Task: estimate the HSE06 ΔSCF on r2SCAN geometries result for an O atom (neighbours Zn at 1.96 Å (which has 3 O), Zn at 1.97 Å (4 O), In at 2.11 Å (5 O), In at 2.16 Å (5 O); 2.71 Å from the defect) at an O vacancy (charge 0; the missing O was bonded to 2 In and 2 Zn; nearest metals Zn at 1.7 Å, In at 1.8 Å, In at 2.0 Å, Zn at 2.4 Å and Zn at 3.1 Å) in a-In–Ga–Zn–O with cation ratio In:Ga:Zn = 5:1:6 (remark: not checked against measurements; a learned potential made the glass).
Answer: XPS chemical shift ΔE_b of the O 1s level relative to its mean in the defect-free film 0.91 eV

Task: estimate the HSE06 ΔSCF on r2SCAN geometries result for an O atom (neighbours Ga at 1.81 Å (which has 4 O), Ga at 1.86 Å (3 O), In at 2.39 Å (4 O); 3.21 Å from the defect) at an O vacancy holding one H (charge -1; as H on metal; the missing O was bonded to 2 Ga and 1 Zn; nearest metals Ga at 2.0 Å, Ga at 2.2 Å, In at 2.6 Å, Zn at 2.6 Å and Ga at 3.3 Å) in low-density amorphous structure of InGaZnO4 at 5.24 grams per cubic centimetre (remark: not checked against measurements; a learned potential made the glass; it may ionize in a larger cell; metals trap two of the electrons, and in HSE06 such forms are almost never as stable as charge +1; without the cell's charged background, about 0.2 eV higher per unit of positive charge).
Answer: XPS chemical shift ΔE_b of the O 1s level relative to its mean in the defect-free film -0.83 eV

Task: estimate the HSE06 ΔSCF on r2SCAN geometries result for an O atom (of a hydroxyl; neighbours Zn at 2.04 Å (which has 4 O), Zn at 2.12 Å (4 O), Zn at 2.21 Å (5 O); H at 0.972 Å; 0.97 Å from the defect) at interstitial H (charge -1; as a hydroxyl; nearest metals Zn at 2.4 Å, Zn at 2.6 Å, Zn at 2.7 Å, Zn at 2.7 Å and Zn at 2.9 Å) in amorphous In-Zn oxide (In:Zn = 1:1) (remark: a learned potential made the glass; it may ionize in a larger cell; metals trap two of the electrons, and in HSE06 such forms are almost never as stable as charge +1; includes a lasting rearrangement of the glass; without the cell's charged background, about 0.2 eV higher per unit of positive charge).
Answer: XPS chemical shift ΔE_b of the O 1s level relative to its mean in the defect-free film 1.79 eV

Q: What does r2SCAN ΔSCF give for an O atom (of a hydroxyl; neighbours Ga at 1.92 Å (which has 5 O), Zn at 1.94 Å (5 O); H at 0.988 Å; 0.99 Å from the defect) at an O vacancy holding two H (charge +2; as one H on metal and a hydroxyl; the missing O was bonded to 2 In and 1 Ga; nearest metals In at 2.1 Å, In at 2.4 Å, Ga at 2.4 Å, Ga at 3.2 Å and Zn at 3.5 Å) in amorphous In-Ga-Zn oxide (In:Ga:Zn = 3:1:2) (remark: a learned potential made the glass; without the cell's charged background, about 0.2 eV higher per unit of positive charge)?
A: The XPS chemical shift ΔE_b of the O 1s level relative to its mean in the defect-free film is 1.30 eV.

Task: estimate the r2SCAN ΔSCF on HSE06+D3(BJ) geometries result for an O atom (bonded to 2 Al at 1.69 to 1.74 Å with an angle of 143°; 2.0 Å into the amorphous Al2O3 from the interface) in a stack of amorphous Al2O3 film on SnO(001) (remark: atoms' shifts narrowly missed their lab check; one small model of the interface; includes this model's interface dipole).
Answer: O 1s core-electron binding energy shift (ΔCEBE), with the SnO interior average set to zero -0.03 eV

Q: What does PBEsol ΔSCF on r2SCAN geometries give for an O atom (bonded to 2 Al at 1.75 to 1.81 Å and 2 Mo at 2.26 to 2.46 Å; 1.9 Å into the amorphous Al2O3 from the electrode's outer plane) in a stack of a-Al2O3 between molybdenum (110) contacts (remark: atoms' shifts narrowly missed their lab check; one small model of the interface; the stack has a lower, rebuilt form; the shift's zero is unsure by a few tenths of an eV)?
A: The O 1s binding energy shift relative to the average in amorphous Al2O3 at 3 to 5.5 Å from the metal is -0.15 eV, the O 1s core-level shift in the initial-state approximation with respect to the mean line in the amorphous Al2O3 between 3 and 5.5 Å from the metal is 0.70 eV and the screening contribution to the O 1s binding energy shift relative to the average at 3–5.5 Å from the metal in amorphous Al2O3 is -0.85 eV.

Task: estimate the PBEsol ΔSCF on HSE06 geometries result for an O atom (bonded to 2 Si at 1.59 to 1.61 Å with an angle of 134°; 5.6 Å into the amorphous SiO2 from the interface) in a stack of SiO2 on InGaZnO4 (both amorphous) (remark: atoms' shifts narrowly missed their lab check; one small model of the interface; includes this model's interface dipole).
Answer: oxygen 1s binding energy minus its average over the interior of the amorphous InGaZnO4 layer 1.41 eV, O 1s BE shift due to initial-state effects, relative to the average BE inside the a-InGaZnO4 layer -0.56 eV and core-hole screening contribution to the O 1s shift with respect to the average line in the interior of the amorphous InGaZnO4 1.97 eV

Q: What does LAK ΔSCF on r2SCAN geometries give for an O atom (neighbours Ga at 1.77 Å (which has 3 O), Ga at 1.80 Å (4 O); 2.88 Å from the defect) at an O vacancy holding two H (charge 0; as two H on metals; the missing O was bonded to 2 Ga and 2 Zn; nearest metals Ga at 1.9 Å, Zn at 2.3 Å, Zn at 2.7 Å, Zn at 3.0 Å and Ga at 3.0 Å) in amorphous oxide of Ga and Zn in the atomic ratio 1:1 (remark: not checked against measurements; a learned potential made the glass)?
A: The XPS chemical shift ΔE_b of the O 1s level relative to its mean in the defect-free film is -0.89 eV.

Task: estimate the r2SCAN ΔSCF result for the O atom (of those within 4 Å) whose 1s level changes most at an O vacancy holding one H (charge +1) in amorphous oxide of In and Ga in the atomic ratio 3:1 (remark: not checked against measurements; a learned potential made the glass; without the cell's charged background, about 0.2 eV higher per unit of positive charge; some sites include a lasting rearrangement of the glass).
Answer: average O 1s binding energy shift of 12 sites with respect to the O average in the defect-free film 0.05 eV, lowest of 12 site-resolved oxygen 1s binding-energy shifts, with the oxygen mean in the defect-free film taken as zero -0.53 eV, O 1s core-level binding energy shift relative to the O average in the defect-free film (maximum over 12 sites) 0.58 eV, O 1s core-level binding energy shift relative to the O average in the defect-free film, averaged over the 3 sites bonded to 2 In and 1 Ga -0.06 eV and mean O 1s core-level binding-energy shift over the 4 sites bonded to 4 In (relative to the O mean in the defect-free film) -0.13 eV

Task: estimate the PBEsol ΔSCF on r2SCAN geometries result for the Sn–B complex (Sn_Si–B_Si) in α-quartz silica in P3_221, no. 154 (charge -1, atom: O with 1 B at 1.48 Å and 1 Sn at 1.89 Å, 1.5 Å from the defect) (remark: such values missed their lab check).
Answer: O 1s core-level shift relative to the perfect crystal -2.32 eV

Q: What does HSE06 ΔSCF on r2SCAN geometries give for an O atom (neighbours Zn at 1.94 Å (which has 4 O), Zn at 1.95 Å (5 O), Zn at 1.97 Å (4 O), In at 2.08 Å (6 O)) in amorphous In-Ga-Zn oxide (In:Ga:Zn = 1:3:6) (defect-free, quenched sample 2) (remark: not checked against measurements; a learned potential made the glass)?
A: The XPS chemical shift ΔE_b of the O 1s level relative to its mean in the defect-free film is -0.43 eV.

Q: What does HSE06 ΔSCF on r2SCAN geometries give for interstitial H next to interstitial O in monoclinic ZrO2 in P21/c (charge +1, on the O site with 3 Zr at 2.05 to 2.16 Å, atom: O with 1 H at 0.98 Å, 3 Zr at 2.20 to 2.31 Å and 2 O at 2.54 to 2.57 Å, 1.0 Å from the defect) (remark: such values missed their lab check)?
A: The ΔE_B(O 1s) relative to the same site in the perfect lattice is 2.31 eV and the O 1s core-level shift with respect to the site-averaged pristine bulk value is 2.06 eV.

Q: What does PBEsol ΔSCF on HSE06 geometries give for an O atom (bonded to 2 Hf at 1.92 to 1.93 Å with an angle of 139°; 2.3 Å from the defect's centre; 0.3 Å into the monoclinic HfO2 from the interface) at interstitial H (charge -1; 1.2 Å into the monoclinic HfO2 from the interface) in a stack of m-phase HfO2(001) on an amorphous SiO2 layer (remark: atoms' shifts narrowly missed their lab check; one small model of the interface)?
A: The E_B(O 1s) − mean E_B(O 1s, interior of defect-free monoclinic HfO2) is -1.04 eV, the O 1s initial-state BE shift relative to the average for atoms inside pristine monoclinic HfO2 is -1.08 eV and the O 1s core-level shift due to final-state effects, taking as reference the mean line inside the defect-free monoclinic HfO2 layer is 0.04 eV.

Q: What does HSE06 ΔSCF on r2SCAN+rVV10 geometries give for an O atom (bonded to C and Si, and to Hf of the surface) of intact adsorbed SiMe3(OMe) on surface-hydroxylated m-HfO2(-111) (2.3 OH_t and 2.3 OH_br per nm²) (coverage 0.76 per nm²) (remark: not checked against measurements; at best metastable, as a reacted form is lower)?
A: The core-level O 1s binding-energy shift (relative to O bonded to C and Si in gaseous SiMe3(OMe)) is 0.56 eV.

Q: What does r2SCAN ΔSCF on r2SCAN+rVV10 geometries give for an O atom (bonded to O, and to Ru of the surface) of intact adsorbed O2 on Ru(0001) slab with an ordered (2×2) overlayer of O adatoms in threefold hcp positions (¼ monolayer) (coverage 0.99 per nm²) (remark: not checked against measurements; at best metastable, as a reacted form is lower)?
A: The E_B(O 1s) + Φ(adsorbate-free surface) − E_B(O 1s of O bonded to 2 H in gas-phase H2O) is -4.33 eV, the initial-state O 1s binding energy shift (vs. O bound to 2 H in gaseous H2O, work function of the adsorbate-free surface added) is 1.97 eV and the screening contribution ΔE_scr to the O 1s XPS shift from O with 2 H nearest neighbours in H2O vapour, after adding the surface's pre-adsorption work function is -6.30 eV.

Q: What does r2SCAN ΔSCF give for an O atom (neighbours In at 2.10 Å (which has 5 O), In at 2.10 Å (5 O), In at 2.10 Å (5 O); 3.16 Å from the defect) at an O vacancy (charge +2; the missing O was bonded to 3 In; nearest metals In at 2.1 Å, In at 2.1 Å, In at 2.3 Å, In at 3.5 Å and In at 3.6 Å) in In2O3 with an amorphous structure (remark: not checked against measurements; a learned potential made the glass; includes a lasting rearrangement of the glass; without the cell's charged background, about 0.2 eV higher per unit of positive charge)?
A: The XPS chemical shift ΔE_b of the O 1s level relative to its mean in the defect-free film is 0.35 eV.

Task: estimate the r2SCAN ΔSCF result for an O atom (neighbours Ga at 1.85 Å (which has 4 O), Ga at 2.02 Å (5 O), In at 2.04 Å (4 O); 2.77 Å from the defect) at interstitial H (charge -1; as H on metal; nearest metals In at 1.8 Å, In at 2.2 Å, Ga at 2.6 Å, In at 2.8 Å and In at 3.4 Å) in amorphous In-Ga-Zn oxide (In:Ga:Zn = 3:1:1) (remark: not checked against measurements; a learned potential made the glass; usually not the lowest form at this charge; includes a lasting rearrangement of the glass; without the cell's charged background, about 0.2 eV higher per unit of positive charge).
Answer: XPS chemical shift ΔE_b of the O 1s level relative to its mean in the defect-free film -0.14 eV

Q: What does PBEsol ΔSCF on r2SCAN+rVV10 geometries give for an O atom (in C3H7O; bonded to C, and to Si of the surface) of reacted acetone (turned into C3H7O (with H from the slab, on Si)) on Si(100)-(2×1) with the dangling bond of every dimer atom saturated by one H (coverage 0.85 per nm²) (remark: not checked against measurements; other products may be lower)?
A: The core-level O 1s binding-energy shift (relative to O bonded to C in gaseous acetone) is -1.74 eV.

Task: estimate the HSE06 ΔSCF on r2SCAN geometries result for Mg on Zn's site in wurtzite ZnO in P63mc (charge 0, atom: O with 1 Mg at 1.95 Å and 3 Zn at 1.97 to 1.98 Å, 2.0 Å from the defect) (remark: such values missed their lab check).
Answer: O 1s core-level shift relative to the perfect crystal -0.07 eV

Q: What does HSE06 ΔSCF give for an O atom (bonded to 2 Si at 1.64 Å with an angle of 158°; 3.9 Å from the defect's centre; 2.5 Å into the amorphous SiO2 from the interface) at a regular Si-Si bond with added H and OH (charge 0; 0.6 Å into the Si from the interface) in a stack of atomistic model 2 of SiO2 on the (001) surface of silicon (remark: atoms' shifts narrowly missed their lab check; one small model of the interface)?
A: The oxygen 1s binding energy minus its average over the interior of the amorphous SiO2 lacking the defect is 0.21 eV.

Q: What does PBEsol ΔSCF on r2SCAN+rVV10 geometries give for an O atom (bonded to H and C, and to Al of the surface) of intact adsorbed MeOH on amorphous Al2O3 with a surface fluorine density of 7.2 nm⁻² (coverage 0.90 per nm²) (remark: not checked against measurements; one small patch, and a learned potential made the glass; the surface is metastable, as it has a lower form)?
A: The O 1s core-electron binding energy shift (ΔCEBE) relative to O bonded to H and C in an isolated methanol molecule is 2.24 eV.

Task: estimate the HSE06 ΔSCF on r2SCAN geometries result for an O atom (neighbours Zn at 2.00 Å (which has 4 O), Zn at 2.02 Å (5 O), In at 2.11 Å (6 O), In at 2.19 Å (6 O)) in amorphous oxide of In and Zn in the atomic ratio 2:1 (defect-free, quenched sample 1) (remark: not checked against measurements; a learned potential made the glass).
Answer: XPS chemical shift ΔE_b of the O 1s level relative to its mean in the defect-free film -0.13 eV

Q: What does r2SCAN ΔSCF on HSE06 geometries give for an O atom (bonded to 1 Al at 1.80 Å, 1 Ga at 1.83 Å and 1 In at 2.14 Å; 2.6 Å from the defect's centre; 0.4 Å into the amorphous Al2O3 from the interface) at an O vacancy with added F (charge +1; 2.3 Å into the amorphous Al2O3 from the interface) in a stack of Al2O3 on InGaZnO4 (both amorphous) (remark: atoms' shifts narrowly missed their lab check; one small model of the interface)?
A: The ΔBE (O 1s, same atom, with defect minus without) is 0.45 eV.

Q: What does r2SCAN ΔSCF give for an O atom (neighbours Ga at 1.85 Å (which has 4 O), Ga at 1.86 Å (4 O), In at 2.19 Å (6 O)) in a-In–Ga–Zn–O with cation ratio In:Ga:Zn = 4:2:3 (defect-free, quenched sample 5) (remark: not checked against measurements; a learned potential made the glass)?
A: The XPS chemical shift ΔE_b of the O 1s level relative to its mean in the defect-free film is 0.10 eV.

Q: What does PBEsol ΔSCF on r2SCAN geometries give for interstitial H in hexagonal La2O3 in P-3m1 (charge -1, atom: O with 4 La at 2.36 to 2.48 Å, 4.6 Å from the defect) (remark: such values missed their lab check)?
A: The ΔE_B(O 1s) relative to the same site in the perfect lattice is -0.14 eV and the O 1s core-level shift with respect to the site-averaged pristine bulk value is -0.01 eV.

Task: estimate the HSE06 ΔSCF result for an O atom (bonded to 1 C at 1.46 Å and 2 Al at 1.88 to 1.90 Å; 0.4 Å into the amorphous Al2O3 from the interface at the C face (000-1) of 4H-SiC) in a stack of Al2O3/4H-SiC(0001) interface (remark: atoms' shifts narrowly missed their lab check; one small model of the interface).
Answer: oxygen 1s binding energy minus its average over the interior of the amorphous Al2O3 layer 0.13 eV

Q: What does HSE06 ΔSCF on r2SCAN geometries give for a hydroxyl's O at interstitial H (charge +1) in a-In–Ga–Zn–O with cation ratio In:Ga:Zn = 1:2:1 (remark: a learned potential made the glass; without the cell's charged background, about 0.2 eV higher per unit of positive charge; some sites include a lasting rearrangement of the glass)?
A: The average O 1s binding energy shift of 15 sites with respect to the O average in the defect-free film is 1.36 eV, the lowest of 15 site-resolved oxygen 1s binding-energy shifts, with the oxygen mean in the defect-free film taken as zero is 0.75 eV and the O 1s core-level binding energy shift relative to the O average in the defect-free film (maximum over 15 sites) is 2.39 eV.

Q: What does r2SCAN ΔSCF give for an O atom (neighbours Ga at 1.87 Å (which has 4 O), Ga at 1.87 Å (5 O), Ga at 1.90 Å (5 O)) in a-In–Ga–Zn–O with cation ratio In:Ga:Zn = 2:2:1 (defect-free, quenched sample 2) (remark: not checked against measurements; a learned potential made the glass)?
A: The XPS chemical shift ΔE_b of the O 1s level relative to its mean in the defect-free film is 0.91 eV.

Task: estimate the HSE06 ΔSCF on r2SCAN geometries result for an O atom (neighbours Ga at 1.83 Å (which has 4 O), Ga at 1.86 Å (4 O), Ga at 1.96 Å (6 O); 3.93 Å from the defect) at an O vacancy holding one H (charge -1; as H on metal; the missing O was bonded to 4 Ga; nearest metals Ga at 1.2 Å, Ga at 1.5 Å, Ga at 3.2 Å, Ga at 3.4 Å and Ga at 3.4 Å) in amorphous Ga2O3 (remark: not checked against measurements; a learned potential made the glass; metals trap two of the electrons, and in HSE06 such forms are almost never as stable as charge +1; without the cell's charged background, about 0.2 eV higher per unit of positive charge).
Answer: XPS chemical shift ΔE_b of the O 1s level relative to its mean in the defect-free film -0.57 eV

Task: estimate the r2SCAN ΔSCF on HSE06 geometries result for an O atom (bonded to 1 Al at 1.77 Å and 2 Hf at 2.05 to 2.57 Å; 1.6 Å from the defect's centre; 0.5 Å into the amorphous HfO2 from the interface) at an O vacancy (charge +2; 1.0 Å into the amorphous Al2O3 from the interface) in a stack of HfO2 on Al2O3 (both amorphous) (remark: atoms' shifts narrowly missed their lab check; one small model of the interface; includes a wider rearrangement of the stack).
Answer: oxygen 1s binding energy minus its average over the interior of the amorphous HfO2 lacking the defect 0.59 eV

Task: estimate the r2SCAN ΔSCF on r2SCAN+rVV10 geometries result for an O atom (in CO; bonded to C) of the adsorbed product of the step CoCp(CO)2 → Co(C5H5)(CO)* + CO* on pristine Rh(111) (coverage 1.01 per nm²) (remark: not checked against measurements; the product may have lower forms).
Answer: core-level O 1s binding-energy shift (relative to O bonded to C in gaseous CoCp(CO)2, after adding the adsorbate-free surface's work function) -3.48 eV, initial-state part of the O 1s shift (relative to O bonded to C in gaseous CoCp(CO)2, after adding the adsorbate-free surface's work function) -0.33 eV and final-state (screening) part of the O 1s shift (relative to O bonded to C in gaseous CoCp(CO)2, after adding the adsorbate-free surface's work function) -3.15 eV

Q: What does PBEsol ΔSCF on r2SCAN geometries give for an O atom (bonded to 2 Hf at 2.03 to 2.13 Å and 1 Ti at 2.08 Å; 2.8 Å from the defect's centre; 2.1 Å into the amorphous HfO2 from the electrode's outer plane) at an O vacancy (2.1 Å into the amorphous HfO2 from the electrode's outer plane) in a stack of amorphous layers of HfO2 and SiO2 between TiN(001) contacts with 1.7 × 10¹⁴ cm⁻² of additional oxygen (remark: atoms' shifts narrowly missed their lab check; one small model of the interface; includes a wider rearrangement of the stack; atoms move off their sites; the shift's zero is unsure by a few tenths of an eV)?
A: The O 1s XPS peak shift toward higher binding energy relative to the mean line of defect-free a-HfO2 at 3–5.5 Å from the metal is -0.81 eV, the O 1s initial-state BE shift relative to the average for atoms between 3 and 5.5 Å from the metal in pristine amorphous HfO2 is -0.47 eV and the final-state contribution to the O 1s core-level shift relative to the average line 3 to 5.5 Å from the metal in defect-free amorphous HfO2 is -0.34 eV.